Computed values

Task: estimate the DD-RSH-CAM result for a K interstitial defect in luzonite Ga0.75Al0.25As (ordered alloy) (remark: this charge state isn't settled).
Answer: distance from the K atom to its nearest neighbour, As (charge -1) 2.85 Å